PET-OMat-S (machine-learned potential) run on hexagonal YTlSe2 (P63/mmc) finished: single-crystal elastic constant C44 = 18.68 GPa, ν (Hill average) = 0.274, longitudinal acoustic velocity (polycrystalline average) = 3.208 km/s, transverse wave speed cT in a polycrystalline solid = 1.790 km/s, θD from the mean sound velocity = 192.0 K
hybrid DFT (HSE06) run on cubic ordered Mg0.75Hg0.25Te (P-43m), uniaxial ε_[001] = +3%, ε⊥ = 0 finished: softest optical mode frequency at q = 0 (negative if unstable) = 37.67 cm-1
DFT (PBEsol) run on LiInSe2 (P-4m2) finished: single-crystal elastic constant C13 = 27.66 GPa, single-crystal elastic constant C33 = 41.38 GPa, single-crystal elastic constant C44 = 16.26 GPa, ν (Hill average) = 0.329, longitudinal acoustic velocity (polycrystalline average) = 3.450 km/s, transverse wave speed cT in a polycrystalline solid = 1.742 km/s
SevenNet-l3i5 (machine-learned potential) run on hexagonal NaGaSi (P63/mmc) (remark: without LO-TO splitting) finished: highest phonon wavenumber at q = 0 (without LO–TO splitting) = 370 cm-1